{"compound": "IrMo₃V₄", "space_group": "P4/mmm", "method": "DFT (r2SCAN)", "real part of the dielectric constant at a wavelength of 633 nm": -1.0, "optical dielectric constant (imaginary part, 633 nm)": 32}
{"compound": "Ni₂CaSi₂", "space_group": "I4/mmm", "method": "DFT (r2SCAN)", "real part of the dielectric constant at a wavelength of 633 nm": -2.8, "optical dielectric constant (imaginary part, 633 nm)": 8.0}
{"compound": "Zn₃Cu₂Rh₂", "space_group": "R3̄m", "method": "DFT (r2SCAN)", "real part of the dielectric constant at a wavelength of 633 nm": -4.5, "optical dielectric constant (imaginary part, 633 nm)": 17}
{"compound": "ZnY₈P₃Te₄", "space_group": "R3̄m", "method": "r2SCAN+rVV10", "real part of the dielectric constant at a wavelength of 633 nm": 4.6, "optical dielectric constant (imaginary part, 633 nm)": 4.7}
{"compound": "PaHSeBr", "space_group": "R3m", "method": "r2SCAN+rVV10", "real part of the dielectric constant at a wavelength of 633 nm": 6.8, "optical dielectric constant (imaginary part, 633 nm)": 0.14}
{"compound": "Hf3TiC4", "space_group": "Pm-3m", "method": "DFT (r2SCAN)", "real part of the dielectric constant at a wavelength of 633 nm": 4.7, "optical dielectric constant (imaginary part, 633 nm)": 15}
{"compound": "Al₃PtRhNiZr₃", "space_group": "P6̄", "method": "DFT (r2SCAN)", "real part of the dielectric constant at a wavelength of 633 nm": 5.7, "optical dielectric constant (imaginary part, 633 nm)": 28}
{"compound": "NaTi3Bi5", "space_group": "P6/mmm", "method": "r2SCAN+rVV10", "real part of the dielectric constant at a wavelength of 633 nm": 6.3, "optical dielectric constant (imaginary part, 633 nm)": 12}
{"compound": "La4AgGa3", "space_group": "P4/mmm", "method": "DFT (r2SCAN)", "real part of the dielectric constant at a wavelength of 633 nm": -3.9, "optical dielectric constant (imaginary part, 633 nm)": 21}
{"compound": "Ru₅Zr₄Y", "space_group": "P4/mmm", "method": "DFT (r2SCAN)", "real part of the dielectric constant at a wavelength of 633 nm": 1.8, "optical dielectric constant (imaginary part, 633 nm)": 22}
{"compound": "NdAu2Ge2", "space_group": "I4/mmm", "method": "DFT (r2SCAN)", "real part of the dielectric constant at a wavelength of 633 nm": 1.1, "optical dielectric constant (imaginary part, 633 nm)": 17}
{"compound": "GaYbLiF₆", "space_group": "P3̄1c", "method": "DFT (r2SCAN)", "real part of the dielectric constant at a wavelength of 633 nm": 1.8, "optical dielectric constant (imaginary part, 633 nm)": 0.12}
{"compound": "VTi₃Ge₂C₂", "space_group": "P3m1", "method": "DFT (r2SCAN)", "real part of the dielectric constant at a wavelength of 633 nm": 5.2, "optical dielectric constant (imaginary part, 633 nm)": 17}
{"compound": "GaPtY₂", "space_group": "P4/mmm", "method": "DFT (r2SCAN)", "real part of the dielectric constant at a wavelength of 633 nm": -1.1, "optical dielectric constant (imaginary part, 633 nm)": 16}
{"compound": "Zn2In", "space_group": "Fd-3m", "method": "DFT (r2SCAN)", "real part of the dielectric constant at a wavelength of 633 nm": -48, "optical dielectric constant (imaginary part, 633 nm)": 8.6}
{"compound": "ScMn3C2", "space_group": "Amm2", "method": "DFT (r2SCAN)", "real part of the dielectric constant at a wavelength of 633 nm": 5.7, "optical dielectric constant (imaginary part, 633 nm)": 19}
{"compound": "MgAu4Zn2Sn", "space_group": "R-3m", "method": "DFT (r2SCAN)", "real part of the dielectric constant at a wavelength of 633 nm": -23, "optical dielectric constant (imaginary part, 633 nm)": 14}
{"compound": "MnP-type NiSi", "space_group": "Pnma", "method": "DFT (r2SCAN)", "real part of the dielectric constant at a wavelength of 633 nm": 7.6, "optical dielectric constant (imaginary part, 633 nm)": 20}
{"compound": "Zn₄Ti₃", "space_group": "R3̄", "method": "DFT (r2SCAN)", "real part of the dielectric constant at a wavelength of 633 nm": 0.35, "optical dielectric constant (imaginary part, 633 nm)": 22}
{"compound": "IrNiMnNb", "space_group": "Pmmm", "method": "DFT (r2SCAN)", "real part of the dielectric constant at a wavelength of 633 nm": 9.4, "optical dielectric constant (imaginary part, 633 nm)": 42}
{"compound": "Pd₂Rh₃Mo₃", "space_group": "Immm", "method": "DFT (r2SCAN)", "real part of the dielectric constant at a wavelength of 633 nm": -7.8, "optical dielectric constant (imaginary part, 633 nm)": 50}
{"compound": "SnPd₂RuSc₄", "space_group": "R3̄m", "method": "DFT (r2SCAN)", "real part of the dielectric constant at a wavelength of 633 nm": 2.3, "optical dielectric constant (imaginary part, 633 nm)": 10}
{"compound": "ScMgPt2Ga4", "space_group": "Amm2", "method": "DFT (r2SCAN)", "real part of the dielectric constant at a wavelength of 633 nm": -0.12, "optical dielectric constant (imaginary part, 633 nm)": 20}
{"compound": "Ba2Mg4In3Al", "space_group": "P-4m2", "method": "DFT (r2SCAN)", "real part of the dielectric constant at a wavelength of 633 nm": -1.5, "optical dielectric constant (imaginary part, 633 nm)": 15}
{"compound": "Al₃Co₃Si₄", "space_group": "Im3̄m", "method": "DFT (r2SCAN)", "real part of the dielectric constant at a wavelength of 633 nm": 4.0, "optical dielectric constant (imaginary part, 633 nm)": 18}
{"compound": "SrZrPd6", "space_group": "P4/mmm", "method": "DFT (r2SCAN)", "real part of the dielectric constant at a wavelength of 633 nm": 18, "optical dielectric constant (imaginary part, 633 nm)": 27}
{"compound": "Pd₂CeSi₂", "space_group": "I4/mmm", "method": "DFT (r2SCAN)", "real part of the dielectric constant at a wavelength of 633 nm": -7.6, "optical dielectric constant (imaginary part, 633 nm)": 14}
{"compound": "Ga₂IrCa₂", "space_group": "C2/m", "method": "DFT (r2SCAN)", "real part of the dielectric constant at a wavelength of 633 nm": -0.87, "optical dielectric constant (imaginary part, 633 nm)": 16}
{"compound": "CaMgAg4Al2", "space_group": "R-3m", "method": "DFT (r2SCAN)", "real part of the dielectric constant at a wavelength of 633 nm": -14, "optical dielectric constant (imaginary part, 633 nm)": 10}
{"compound": "Bi-IV", "method": "r2SCAN+rVV10", "real part of the dielectric constant at a wavelength of 633 nm": -24, "optical dielectric constant (imaginary part, 633 nm)": 30}
{"compound": "EuAl4", "space_group": "I4/mmm", "method": "DFT (r2SCAN)", "real part of the dielectric constant at a wavelength of 633 nm": 4.6, "optical dielectric constant (imaginary part, 633 nm)": 30}
{"compound": "TaAs", "space_group": "P6̄m2", "method": "DFT (r2SCAN)", "real part of the dielectric constant at a wavelength of 633 nm": 12, "optical dielectric constant (imaginary part, 633 nm)": 23}